Q: What does BEEF-vdW against the same mixture relaxed again give for CeFeCo [Imma] (compare: mixture)?
A: The formation energy from competing phases (BEEF-vdW) is -48 meV per atom.

Q: What does BEEF-vdW against the same mixture relaxed again give for Ca2As [I4/mmm] (compare: mixture)?
A: The formation energy from competing phases (BEEF-vdW) is 37 meV per atom.

Q: What does BEEF-vdW against the same mixture relaxed again give for LiTiCoSn [F-43m] (compare: mixture)?
A: The formation energy from competing phases (BEEF-vdW) is -18 meV per atom.

Task: estimate the BEEF-vdW against the same mixture relaxed again result for NiTeO3 [Pnma] (compare: mixture).
Answer: formation energy from competing phases (BEEF-vdW) 31 meV per atom